Relaxed structures from a DFT study of interstitial Cu at the threading edge (a-type) dislocation in GaN (P63mc)

They can include metastable forms and reference structures, such as a clean host or a free molecule. Learned potentials proposed many of the starting structures, and made any amorphous part.

The defect in the dipole's cell (CuGa340N340, charge +1), relaxed in r2SCAN:
681
Lattice="27.1075 0 -0.0001 1.6682 27.6389 -0.0003 0 0 10.3674" pbc="T T T"
Ga 22.792 0.192 0.002
Ga 26.205 0.357 0.006
Ga 2.508 0.544 0.005
Ga 5.903 0.704 0.001
Ga 24.444 2.943 -0.001
Ga 0.712 3.09 0
Ga 4.129 3.29 -0.001
Ga 24.294 8.4 0
Ga 27.406 8.511 0.001
Ga 3.334 8.721 -0.001
Ga 22.712 11.148 0.002
Ga 25.775 11.231 0.005
Ga 1.675 11.44 0.001
Ga 21.184 13.912 0
Ga 24.237 13.938 0.01
Ga 27.23 14.16 0.007
Ga 3.088 14.439 0.003
Ga 22.724 16.599 0.016
Ga 25.688 16.861 0.018
Ga 1.544 17.152 0.014
Ga 4.574 17.335 0.006
Ga 7.647 17.41 -0.001
Ga 24.086 19.516 0.033
Ga 27.01 19.862 0.033
Ga 2.959 20.049 0.015
Ga 6.071 20.153 0.005
Ga 24.931 22.483 0.033
Ga 28.216 22.697 0.012
Ga 4.367 22.844 0.007
Ga 7.608 22.914 0
Ga 22.78 25.049 0.014
Ga 26.271 25.259 0.019
Ga 2.572 25.449 0.011
Ga 5.927 25.593 0.003
Ga 21.272 19.174 0.091
Cu 22.045 21.434 0.919
N 20.564 22.445 1.824
N 21.159 8.385 1.946
N 24.294 8.406 1.948
N 18.034 8.453 1.943
N 27.407 8.523 1.948
N 14.945 8.603 1.939
N 3.338 8.741 1.939
N 11.933 8.82 1.928
N 6.165 9.15 1.891
N 9.119 9.205 1.881
N 19.648 11.204 1.937
N 22.71 11.166 1.941
N 25.764 11.252 1.944
N 16.619 11.355 1.935
N 1.66 11.462 1.942
N 13.628 11.564 1.931
N 4.591 11.778 1.925
N 10.694 11.84 1.916
N 7.636 11.931 1.915
N 21.192 13.945 1.932
N 24.221 13.972 1.941
N 18.191 14.103 1.931
N 27.208 14.184 1.945
N 15.211 14.323 1.931
N 3.064 14.464 1.94
N 12.232 14.541 1.928
N 6.101 14.632 1.933
N 9.184 14.656 1.928
N 22.716 16.671 1.932
N 19.744 16.828 1.926
N 16.783 17.08 1.927
N 13.783 17.273 1.931
N 4.562 17.351 1.945
N 7.645 17.421 1.939
N 10.732 17.394 1.934
N 21.334 19.543 1.895
N 24.127 19.534 1.948
N 18.432 19.817 1.919
N 15.409 19.999 1.928
N 12.326 20.124 1.937
N 6.072 20.157 1.949
N 9.204 20.179 1.943
N 17.327 22.63 1.938
N 14.072 22.801 1.943
N 10.84 22.894 1.949
N 15.891 25.399 1.949
N 19.435 0.158 1.963
N 22.786 0.152 1.972
N 16.035 0.326 1.957
N 26.2 0.317 1.969
N 2.505 0.508 1.967
N 12.643 0.519 1.958
N 5.902 0.68 1.969
N 9.26 0.688 1.965
N 17.808 2.932 1.957
N 21.122 2.875 1.959
N 24.44 2.913 1.963
N 0.71 3.056 1.964
N 14.445 3.088 1.956
N 4.128 3.254 1.967
N 11.041 3.289 1.962
N 7.588 3.462 1.978
N 19.513 5.632 1.953
N 22.764 5.617 1.955
N 16.248 5.726 1.953
N 26.037 5.682 1.959
N 2.257 5.837 1.963
N 12.933 5.897 1.956
N 5.674 6.109 1.973
N 9.52 6.174 1.967
N 25.675 16.884 1.95
N 1.525 17.175 1.954
N 27.02 19.881 1.972
N 2.963 20.06 1.956
N 24.997 22.483 1.984
N 28.243 22.692 1.967
N 4.375 22.833 1.961
N 7.611 22.905 1.954
N 22.779 24.987 1.985
N 19.286 25.204 1.958
N 26.271 25.218 1.983
N 2.572 25.418 1.97
N 5.925 25.57 1.964
N 9.239 25.624 1.96
N 12.548 25.563 1.954
Ga 18.911 21.609 2.535
Ga 19.455 2.021 2.587
Ga 22.783 2.015 2.592
Ga 16.09 2.17 2.586
Ga 26.16 2.158 2.595
Ga 2.459 2.345 2.597
Ga 12.701 2.362 2.588
Ga 5.888 2.536 2.598
Ga 9.287 2.548 2.594
Ga 21.133 4.723 2.589
Ga 17.858 4.779 2.586
Ga 24.413 4.759 2.591
Ga 0.629 4.891 2.593
Ga 14.546 4.926 2.585
Ga 4.02 5.086 2.598
Ga 11.162 5.128 2.59
Ga 7.575 5.324 2.632
Ga 19.575 7.474 2.589
Ga 22.734 7.457 2.592
Ga 25.891 7.52 2.594
Ga 16.436 7.565 2.587
Ga 1.907 7.659 2.596
Ga 13.343 7.718 2.587
Ga 4.937 7.872 2.595
Ga 10.345 7.927 2.587
Ga 21.168 10.217 2.591
Ga 24.262 10.238 2.595
Ga 18.088 10.289 2.588
Ga 15.052 10.444 2.585
Ga 27.331 10.357 2.596
Ga 3.233 10.577 2.591
Ga 12.062 10.657 2.581
Ga 6.151 10.943 2.587
Ga 9.146 10.986 2.582
Ga 19.649 13.027 2.588
Ga 22.713 12.984 2.594
Ga 25.773 13.073 2.599
Ga 16.634 13.191 2.583
Ga 1.667 13.295 2.595
Ga 13.651 13.405 2.58
Ga 4.628 13.588 2.593
Ga 10.68 13.646 2.584
Ga 7.649 13.726 2.588
Ga 21.187 15.749 2.589
Ga 24.25 15.774 2.603
Ga 18.187 15.931 2.578
Ga 27.24 16.006 2.605
Ga 15.22 16.163 2.578
Ga 3.096 16.287 2.6
Ga 6.122 16.447 2.593
Ga 12.225 16.364 2.583
Ga 9.183 16.47 2.588
Ga 22.699 18.459 2.601
Ga 19.805 18.664 2.571
Ga 25.681 18.68 2.633
Ga 16.855 18.92 2.573
Ga 1.502 19.004 2.612
Ga 13.829 19.105 2.58
Ga 4.548 19.176 2.599
Ga 7.645 19.246 2.591
Ga 10.751 19.22 2.585
Ga 26.741 21.691 2.631
Ga 15.641 21.822 2.568
Ga 2.806 21.882 2.603
Ga 6.015 21.986 2.593
Ga 9.222 22.009 2.587
Ga 12.427 21.953 2.579
Ga 20.965 24.208 2.555
Ga 24.615 24.292 2.624
Ga 17.523 24.461 2.567
Ga 28.041 24.513 2.606
Ga 14.175 24.635 2.578
Ga 4.289 24.664 2.597
Ga 7.595 24.74 2.591
Ga 10.878 24.73 2.585
Ga 22.772 26.892 2.591
Ga 19.361 27.048 2.581
Ga 26.203 27.061 2.6
Ga 15.961 27.238 2.582
Ga 2.513 27.251 2.599
Ga 5.905 27.412 2.595
Ga 12.585 27.408 2.585
Ga 9.249 27.471 2.59
Ga 7.658 8.442 2.714
Ga 23.849 21.204 2.78
N 16.092 2.195 4.547
N 21.135 4.735 4.547
N 17.862 4.793 4.544
N 24.412 4.775 4.549
N 14.555 4.944 4.544
N 19.579 7.473 4.536
N 22.733 7.459 4.539
N 25.884 7.52 4.539
N 16.447 7.559 4.532
N 1.891 7.652 4.534
N 13.367 7.704 4.525
N 4.907 7.849 4.523
N 10.386 7.898 4.514
N 7.666 8.148 4.509
N 21.168 10.21 4.533
N 24.266 10.231 4.536
N 18.084 10.276 4.529
N 27.339 10.344 4.536
N 15.048 10.424 4.526
N 3.244 10.559 4.53
N 12.056 10.637 4.52
N 6.169 10.899 4.505
N 9.135 10.946 4.498
N 19.641 13.011 4.525
N 22.718 12.974 4.531
N 25.788 13.06 4.535
N 16.62 13.169 4.522
N 1.684 13.279 4.535
N 13.637 13.383 4.522
N 4.645 13.565 4.524
N 10.667 13.624 4.515
N 7.652 13.705 4.515
N 21.184 15.729 4.518
N 24.265 15.759 4.531
N 18.17 15.904 4.515
N 27.247 15.998 4.543
N 15.21 16.143 4.521
N 3.106 16.27 4.538
N 12.214 16.346 4.523
N 6.127 16.433 4.53
N 9.179 16.457 4.525
N 22.725 18.419 4.512
N 19.778 18.608 4.496
N 16.863 18.903 4.516
N 13.831 19.091 4.525
N 4.541 19.168 4.544
N 7.643 19.24 4.537
N 10.749 19.212 4.531
N 18.905 21.612 4.508
N 15.649 21.82 4.529
N 6.007 21.991 4.55
N 9.221 22.013 4.543
N 12.432 21.955 4.537
N 20.969 24.241 4.53
N 17.53 24.481 4.536
N 10.879 24.744 4.547
N 14.18 24.65 4.542
N 19.364 27.08 4.545
N 15.963 27.265 4.546
N 19.455 2.039 4.552
N 22.786 2.035 4.556
N 26.16 2.186 4.556
N 2.458 2.377 4.559
N 12.702 2.389 4.552
N 5.89 2.558 4.567
N 9.286 2.568 4.563
N 0.624 4.914 4.551
N 4.016 5.114 4.56
N 11.169 5.151 4.553
N 7.582 5.333 4.59
N 25.639 18.694 4.561
N 1.485 18.994 4.553
N 23.542 21.292 4.592
N 26.661 21.698 4.59
N 2.782 21.886 4.561
N 24.597 24.304 4.592
N 28.028 24.529 4.57
N 4.283 24.682 4.56
N 7.594 24.755 4.552
N 22.774 26.906 4.565
N 26.202 27.087 4.565
N 2.51 27.281 4.561
N 5.905 27.436 4.56
N 12.585 27.43 4.551
N 9.25 27.49 4.556
Ga 19.433 0.193 5.18
Ga 22.792 0.189 5.186
Ga 16.027 0.364 5.177
Ga 26.205 0.356 5.19
Ga 2.509 0.544 5.188
Ga 12.639 0.552 5.177
Ga 5.904 0.704 5.184
Ga 9.259 0.71 5.18
Ga 21.123 2.898 5.179
Ga 24.444 2.942 5.183
Ga 17.806 2.958 5.176
Ga 0.712 3.09 5.184
Ga 14.443 3.119 5.175
Ga 4.13 3.29 5.183
Ga 11.04 3.323 5.176
Ga 7.589 3.473 5.181
Ga 19.514 5.642 5.176
Ga 22.764 5.628 5.179
Ga 16.251 5.736 5.172
Ga 26.035 5.696 5.179
Ga 2.252 5.853 5.176
Ga 12.939 5.908 5.166
Ga 5.677 6.134 5.17
Ga 9.513 6.207 5.163
Ga 18.034 8.444 5.177
Ga 21.159 8.379 5.181
Ga 24.294 8.4 5.183
Ga 27.406 8.512 5.185
Ga 14.95 8.586 5.175
Ga 3.334 8.721 5.183
Ga 11.944 8.797 5.173
Ga 6.203 9.093 5.161
Ga 9.096 9.15 5.154
Ga 19.641 11.186 5.18
Ga 22.712 11.15 5.185
Ga 25.774 11.234 5.188
Ga 16.608 11.332 5.176
Ga 1.674 11.44 5.185
Ga 13.619 11.54 5.172
Ga 4.617 11.748 5.177
Ga 10.677 11.811 5.17
Ga 7.641 11.905 5.172
Ga 21.186 13.919 5.185
Ga 24.234 13.947 5.193
Ga 18.173 14.071 5.176
Ga 27.228 14.163 5.192
Ga 15.193 14.296 5.172
Ga 3.088 14.439 5.187
Ga 12.216 14.517 5.174
Ga 6.114 14.614 5.181
Ga 9.18 14.638 5.176
Ga 22.72 16.625 5.191
Ga 19.72 16.769 5.177
Ga 25.683 16.87 5.205
Ga 16.767 17.055 5.172
Ga 1.542 17.153 5.198
Ga 4.573 17.335 5.19
Ga 13.771 17.251 5.174
Ga 7.648 17.41 5.183
Ga 10.726 17.379 5.178
Ga 24.072 19.57 5.227
Ga 18.438 19.793 5.171
Ga 27.007 19.865 5.213
Ga 2.959 20.05 5.199
Ga 15.412 19.982 5.172
Ga 12.327 20.115 5.176
Ga 6.072 20.153 5.189
Ga 9.205 20.175 5.182
Ga 24.899 22.472 5.233
Ga 17.306 22.65 5.164
Ga 28.221 22.7 5.204
Ga 4.37 22.845 5.192
Ga 14.071 22.81 5.171
Ga 7.61 22.914 5.184
Ga 10.841 22.902 5.178
Ga 22.787 25.036 5.195
Ga 19.26 25.258 5.173
Ga 26.273 25.255 5.202
Ga 15.884 25.43 5.173
Ga 2.573 25.45 5.194
Ga 5.928 25.594 5.187
Ga 9.24 25.643 5.182
Ga 12.546 25.584 5.176
Ga 21.301 19.268 5.345
Ga 20.414 22.568 5.299
N 19.432 0.164 7.148
N 16.028 0.337 7.139
N 12.641 0.522 7.141
N 9.258 0.689 7.149
N 17.807 2.934 7.141
N 21.122 2.877 7.143
N 24.44 2.913 7.147
N 0.709 3.055 7.148
N 14.442 3.092 7.139
N 11.04 3.29 7.146
N 19.513 5.633 7.137
N 22.764 5.617 7.139
N 16.247 5.726 7.136
N 26.037 5.682 7.142
N 2.257 5.837 7.146
N 12.932 5.899 7.139
N 21.16 8.384 7.129
N 24.294 8.406 7.132
N 18.034 8.452 7.126
N 27.407 8.523 7.131
N 14.945 8.602 7.123
N 3.337 8.741 7.123
N 11.932 8.821 7.112
N 6.164 9.15 7.074
N 9.119 9.205 7.064
N 19.647 11.202 7.121
N 22.71 11.165 7.125
N 25.764 11.251 7.127
N 16.617 11.353 7.118
N 1.659 11.463 7.125
N 13.627 11.564 7.114
N 4.591 11.778 7.108
N 10.693 11.84 7.099
N 7.635 11.931 7.098
N 21.19 13.941 7.116
N 24.222 13.969 7.123
N 18.187 14.097 7.113
N 27.206 14.188 7.13
N 15.209 14.322 7.115
N 3.063 14.465 7.124
N 12.231 14.541 7.111
N 6.1 14.633 7.116
N 9.183 14.656 7.112
N 22.713 16.655 7.107
N 19.734 16.814 7.104
N 25.666 16.892 7.137
N 16.779 17.079 7.113
N 1.522 17.178 7.137
N 13.78 17.273 7.114
N 4.56 17.351 7.129
N 7.643 17.422 7.123
N 10.73 17.394 7.118
N 21.315 19.542 7.147
N 18.417 19.818 7.098
N 15.401 20 7.112
N 2.956 20.059 7.14
N 12.322 20.124 7.12
N 6.069 20.157 7.133
N 9.202 20.179 7.127
N 20.517 22.478 7.133
N 17.299 22.637 7.113
N 4.365 22.831 7.146
N 14.062 22.803 7.124
N 7.606 22.904 7.138
N 10.835 22.894 7.132
N 19.265 25.234 7.131
N 15.885 25.404 7.134
N 5.923 25.569 7.148
N 9.238 25.624 7.143
N 12.545 25.565 7.138
N 22.785 0.154 7.155
N 26.197 0.314 7.153
N 2.503 0.506 7.151
N 5.9 0.68 7.152
N 4.127 3.254 7.151
N 7.587 3.462 7.162
N 5.674 6.109 7.156
N 9.52 6.174 7.151
N 24.095 19.563 7.155
N 27.008 19.88 7.151
N 24.902 22.456 7.204
N 28.214 22.685 7.158
N 22.768 24.999 7.168
N 26.26 25.208 7.167
N 2.566 25.414 7.154
Ga 19.783 18.65 7.743
Ga 18.881 21.618 7.711
Ga 15.629 21.825 7.746
Ga 20.934 24.242 7.737
Ga 17.52 24.465 7.744
Ga 19.455 2.025 7.77
Ga 22.784 2.016 7.775
Ga 16.086 2.177 7.768
Ga 26.159 2.155 7.779
Ga 2.458 2.344 7.781
Ga 12.699 2.364 7.771
Ga 5.888 2.535 7.782
Ga 9.286 2.548 7.778
Ga 21.134 4.724 7.772
Ga 17.858 4.781 7.769
Ga 24.413 4.759 7.775
Ga 0.629 4.89 7.777
Ga 14.545 4.929 7.768
Ga 4.02 5.086 7.782
Ga 11.161 5.129 7.774
Ga 7.574 5.324 7.816
Ga 19.575 7.474 7.773
Ga 22.734 7.457 7.775
Ga 25.891 7.519 7.778
Ga 16.435 7.566 7.771
Ga 1.907 7.658 7.779
Ga 13.342 7.719 7.771
Ga 4.936 7.872 7.779
Ga 10.345 7.928 7.771
Ga 21.168 10.216 7.775
Ga 24.262 10.237 7.779
Ga 18.087 10.288 7.771
Ga 15.051 10.443 7.768
Ga 27.331 10.357 7.78
Ga 3.233 10.578 7.775
Ga 12.061 10.657 7.765
Ga 6.15 10.943 7.771
Ga 9.146 10.986 7.766
Ga 19.647 13.024 7.77
Ga 22.713 12.982 7.777
Ga 25.773 13.072 7.782
Ga 16.631 13.188 7.765
Ga 1.665 13.297 7.779
Ga 13.649 13.404 7.764
Ga 4.627 13.589 7.776
Ga 10.679 13.646 7.768
Ga 7.648 13.726 7.771
Ga 21.181 15.745 7.769
Ga 24.248 15.77 7.785
Ga 18.18 15.924 7.759
Ga 27.234 16.012 7.787
Ga 15.216 16.162 7.762
Ga 3.093 16.288 7.783
Ga 6.121 16.447 7.777
Ga 12.222 16.364 7.767
Ga 9.181 16.47 7.771
Ga 22.687 18.437 7.769
Ga 25.658 18.696 7.804
Ga 16.848 18.922 7.757
Ga 1.491 19.007 7.794
Ga 13.824 19.105 7.763
Ga 4.542 19.177 7.782
Ga 7.642 19.246 7.775
Ga 10.748 19.22 7.769
Ga 26.686 21.684 7.8
Ga 2.79 21.88 7.785
Ga 6.009 21.985 7.777
Ga 9.218 22.009 7.77
Ga 12.421 21.954 7.762
Ga 24.59 24.291 7.803
Ga 28.032 24.508 7.789
Ga 14.172 24.636 7.76
Ga 4.285 24.662 7.78
Ga 7.593 24.74 7.774
Ga 10.876 24.731 7.768
Ga 22.769 26.896 7.773
Ga 19.351 27.064 7.759
Ga 26.199 27.055 7.781
Ga 2.51 27.248 7.782
Ga 15.958 27.242 7.764
Ga 5.904 27.411 7.778
Ga 12.583 27.409 7.769
Ga 9.248 27.471 7.774
Ga 7.658 8.442 7.898
Ga 23.641 21.218 7.945
N 19.455 2.044 9.736
N 22.786 2.037 9.74
N 16.088 2.205 9.731
N 26.16 2.186 9.74
N 2.458 2.376 9.743
N 12.701 2.392 9.736
N 9.285 2.568 9.747
N 21.135 4.736 9.73
N 17.862 4.795 9.728
N 24.412 4.776 9.733
N 0.624 4.914 9.735
N 14.553 4.947 9.727
N 4.016 5.114 9.743
N 11.168 5.152 9.737
N 19.578 7.473 9.72
N 22.733 7.459 9.723
N 25.885 7.52 9.723
N 16.446 7.56 9.715
N 1.891 7.652 9.717
N 13.366 7.705 9.709
N 4.907 7.849 9.707
N 10.385 7.899 9.698
N 7.666 8.148 9.692
N 21.168 10.209 9.717
N 24.266 10.23 9.72
N 18.083 10.275 9.713
N 27.34 10.342 9.719
N 15.046 10.423 9.709
N 3.245 10.559 9.714
N 12.055 10.637 9.704
N 6.169 10.898 9.689
N 9.135 10.946 9.681
N 19.639 13.008 9.708
N 22.718 12.972 9.715
N 25.791 13.056 9.719
N 16.615 13.164 9.706
N 1.685 13.277 9.719
N 13.635 13.382 9.706
N 4.646 13.565 9.708
N 10.666 13.623 9.699
N 7.651 13.705 9.699
N 21.179 15.724 9.703
N 24.271 15.749 9.715
N 18.156 15.89 9.697
N 27.25 15.995 9.725
N 15.204 16.141 9.705
N 3.107 16.27 9.721
N 12.211 16.345 9.706
N 6.127 16.433 9.714
N 9.178 16.456 9.709
N 22.741 18.38 9.682
N 19.725 18.574 9.668
N 25.651 18.688 9.732
N 16.848 18.902 9.702
N 1.485 18.994 9.737
N 13.823 19.09 9.709
N 4.541 19.168 9.727
N 7.641 19.24 9.72
N 10.746 19.211 9.715
N 18.813 21.612 9.678
N 15.622 21.822 9.712
N 2.776 21.885 9.743
N 6.004 21.99 9.733
N 9.217 22.013 9.726
N 12.423 21.955 9.72
N 20.927 24.336 9.702
N 17.522 24.488 9.722
N 4.281 24.681 9.743
N 10.877 24.744 9.73
N 14.175 24.653 9.726
N 7.592 24.755 9.736
N 22.774 26.914 9.749
N 19.351 27.109 9.729
N 26.2 27.087 9.747
N 2.509 27.28 9.745
N 15.959 27.271 9.73
N 5.904 27.436 9.743
N 12.583 27.432 9.735
N 9.249 27.491 9.739
N 5.889 2.558 9.75
N 7.582 5.333 9.774
N 26.645 21.688 9.76
N 24.586 24.304 9.773
N 28.022 24.527 9.755
N 23.472 21.289 9.86
Ga 12.937 5.91 10.349
Ga 9.512 6.208 10.346
Ga 6.203 9.093 10.345
Ga 9.096 9.15 10.337
Ga 20.27 22.664 10.324
Ga 19.432 0.2 10.362
Ga 16.018 0.378 10.362
Ga 12.636 0.555 10.361
Ga 9.258 0.711 10.364
Ga 21.123 2.901 10.363
Ga 17.805 2.961 10.36
Ga 14.44 3.123 10.359
Ga 11.039 3.325 10.36
Ga 7.588 3.473 10.365
Ga 19.514 5.643 10.36
Ga 22.764 5.628 10.363
Ga 16.251 5.737 10.355
Ga 26.035 5.696 10.363
Ga 2.252 5.852 10.359
Ga 5.677 6.134 10.354
Ga 18.034 8.443 10.361
Ga 21.159 8.378 10.364
Ga 14.949 8.585 10.359
Ga 11.943 8.798 10.357
Ga 19.64 11.183 10.364
Ga 16.606 11.329 10.36
Ga 13.618 11.539 10.356
Ga 4.617 11.748 10.361
Ga 10.677 11.811 10.354
Ga 7.64 11.905 10.355
Ga 18.167 14.063 10.361
Ga 15.191 14.295 10.356
Ga 12.215 14.516 10.358
Ga 6.114 14.614 10.365
Ga 9.179 14.638 10.36
Ga 19.703 16.744 10.365
Ga 16.761 17.053 10.353
Ga 13.767 17.251 10.358
Ga 10.725 17.379 10.362
Ga 18.42 19.792 10.358
Ga 15.4 19.983 10.355
Ga 12.321 20.116 10.36
Ga 9.202 20.175 10.365
Ga 17.261 22.657 10.351
Ga 14.057 22.813 10.356
Ga 10.835 22.903 10.362
Ga 19.239 25.302 10.365
Ga 15.877 25.436 10.355
Ga 9.239 25.643 10.365
Ga 12.543 25.586 10.36
